LAK on r²SCAN geometries run on low-density amorphous structure of InGaZnO4 at 5.24 grams per cubic centimetre, Zn atom (bonded to 5 O at 1.96 to 2.16 Å), pristine structure from quench run 2 (remark: such values missed their lab check; a learned potential made the glass) finished: nuclear quadrupole coupling constant C_Q of ⁶⁷Zn = 12.6 MHz
LAK on r²SCAN geometries run on amorphous multicomponent oxide with In, Ga and Zn cations in a mole ratio of 2:1:2, Zn atom (bonded to 4 O; 3.20 Å from the defect) at interstitial H (charge +1; as a hydroxyl; nearest metals Zn at 2.5 Å, Zn at 2.6 Å, In at 2.8 Å, Zn at 2.9 Å and Zn at 3.0 Å) (remark: such values missed their lab check; a learned potential made the glass) finished: nuclear quadrupole coupling constant C_Q of ⁶⁷Zn = 20.6 MHz
HSE06 on r²SCAN geometries run on amorphous multicomponent oxide with In, Ga and Zn cations in a mole ratio of 5:1:6, Zn atom (bonded to 4 O; 2.89 Å from the defect) at an O vacancy holding one H (charge -1; as H on metal; the missing O was bonded to 3 In; nearest metals In at 1.9 Å, In at 2.2 Å, In at 2.4 Å, In at 2.5 Å and Ga at 3.6 Å) (remark: such values missed their lab check; a learned potential made the glass; it may ionize in a larger cell; metals trap two of the electrons, and in HSE06 such forms are almost never as stable as charge +1; includes a lasting rearrangement of the glass) finished: nuclear quadrupole coupling constant C_Q of ⁶⁷Zn = -10.7 MHz
r²SCAN run on amorphous Ga-Zn-O with Ga:Zn = 1:5, Zn atom (bonded to 4 O; 3.61 Å from the defect) at interstitial H (charge -1; as H on metal; nearest metals Zn at 1.6 Å, Zn at 1.8 Å, Zn at 1.9 Å, Zn at 3.3 Å and Zn at 3.4 Å) (remark: such values missed their lab check; a learned potential made the glass; usually not the lowest form at this charge) finished: nuclear quadrupole coupling constant C_Q of ⁶⁷Zn = 16.2 MHz, electric-field-gradient (EFG) asymmetry η = 0.24
r²SCAN run on amorphous multicomponent oxide with In, Ga and Zn cations in a mole ratio of 1:1:2, Zn atom (bonded to 4 O at 1.88 to 1.99 Å), pristine structure from quench run 6 (remark: such values missed their lab check; a learned potential made the glass; the sign means little, as η is near 1) finished: nuclear quadrupole coupling constant C_Q of ⁶⁷Zn = -19.4 MHz, electric-field-gradient (EFG) asymmetry η = 0.94
r²SCAN run on amorphous multicomponent oxide with In, Ga and Zn cations in a mole ratio of 1:3:6, Zn atom (bonded to 4 O; 3.49 Å from the defect) at interstitial H (charge -1; as H on metal; nearest metals Zn at 1.6 Å, Zn at 1.6 Å, In at 2.7 Å, Zn at 3.1 Å and Zn at 3.2 Å) (remark: such values missed their lab check; a learned potential made the glass; usually not the lowest form at this charge; includes a lasting rearrangement of the glass) finished: nuclear quadrupole coupling constant C_Q of ⁶⁷Zn = -20.3 MHz, electric-field-gradient (EFG) asymmetry η = 0.34
LAK on r²SCAN geometries run on amorphous In-Zn-O with In:Zn = 1:3, Zn atom (bonded to 4 O; 3.26 Å from the defect) at an O vacancy (charge 0; the missing O was bonded to 4 Zn; nearest metals Zn at 1.5 Å, Zn at 1.9 Å, Zn at 2.2 Å, Zn at 2.3 Å and Zn at 3.3 Å) (remark: such values missed their lab check; a learned potential made the glass; includes a lasting rearrangement of the glass) finished: nuclear quadrupole coupling constant C_Q of ⁶⁷Zn = 13.2 MHz
r²SCAN with semicore states run on amorphous In-Ga-Zn oxide (In:Ga:Zn = 1:1:4), Zn atom (bonded to 4 O at 1.95 to 2.08 Å), defect-free, quenched sample 4 (remark: such values missed their lab check; a learned potential made the glass) finished: nuclear quadrupole coupling constant C_Q of ⁶⁷Zn = 17.8 MHz